Simulation summary

Crystal, Space group, Theory, Shear modulus [GPa], Young's modulus [GPa]
Al16Ir19Si26, I4/mmm, DFT-r2SCAN, 68, 182
V2Hf4O13, C2/c, DFT-r2SCAN, 74, 195
Nd2La4O9, C2/m, DFT-r2SCAN, 44, 118
MgInAlSiO6, P21, DFT-r2SCAN, 132, 334
LiZn2InSeS3, Pmn21, r2SCAN+rVV10, 23, 62
Zr3C2N, P4/nmm, DFT-r2SCAN, 178, 428
AsS7, P1, r2SCAN+rVV10, 4, 11
FeCaSiO5, C2/c, DFT-r2SCAN, 56, 147